Simulation summary

tetragonal Y-Fe-Ni compound Y4FeNi3 [I4/mmm] by HSE06 hybrid DFT -> average DOS within approximately ±0.4 eV of the Fermi level 0.533 states/eV per atom
tetragonal K3Na2AuO2Te [P-4m2], +2% biaxial strain parallel to (001) by HSE06 hybrid DFT -> CBM effective mass 1.00 m₀
hexagonal Al2TeSe [P-6m2] by vdW-DF2 -> wavenumber of the lowest-lying optical phonon at the Brillouin zone centre (negative if imaginary) 16.40 cm-1
cubic Zr-Ru-Fe-Sn compound ZrRuFeSn [F-43m], fixed ZrRuFeGe cell by MS2 -> maximum atom-resolved spin moment 0.000 Bohr magnetons
Ir7Sn [Fm-3m] by GFN1-xTB (tight binding) -> modulus of rigidity (Hill average) 130.4 GPa, E_Hill 328.7 GPa, single-crystal elastic constant C11 369.6 GPa, single-crystal elastic constant C12 157.5 GPa, single-crystal elastic constant C44 149.8 GPa, isotropic Poisson ratio (VRH) 0.260
trigonal GeW4Se10 [P-3m1] by HSE06 hybrid DFT -> calculated VBM–CBM gap 0.00 eV
TiSnS2Se2 [Cm] by TM (remark: doubtful: it includes the strain energy of another functional's geometry) -> enthalpy of formation -0.84 eV atom⁻¹
rhombohedral Cd2In3MnS8 (cadmium indium manganese sulfide) [R-3m] by DFT (PBEsol) -> net spin moment 0.29 μ_B/atom
orthorhombic Hf-W compound Hf3W [Immm] by DFT (PBEsol) -> enthalpy of formation 0.09 eV atom⁻¹
cubic KAcCl4 (potassium actinium chloride) [Fd-3m] by HSE06 hybrid DFT -> calculated VBM–CBM gap 5.32 eV
Mn6FeGaN2 [Fm-3m] by DFT (PBEsol) -> mean atomic volume 9.9 Å^3/atom
Pb3BiO6 [R-3] by OFR2 -> enthalpy of formation -1.06 eV atom⁻¹
trigonal Ga3Al3P4As2 [P3m1] by DFT (PBEsol) -> mean atomic volume 21.1 Å^3/atom
tetragonal Mg-Au-Ag compound MgAu5Ag2 [I4/mmm] by MS-B86bl -> average DOS within approximately ±0.2 eV of the Fermi level 0.288 states/eV per atom
TaTiRu2 [Pmma], +1% biaxial strain in the (010) plane by DFT (PBEsol) -> mean atomic volume 15.2 Å^3/atom
MgCl2 [Fm-3m] by rVV10 -> calculated VBM–CBM gap 3.10 eV; vs lab value: MgCl2 (R-3m): band gap = 9.2 eV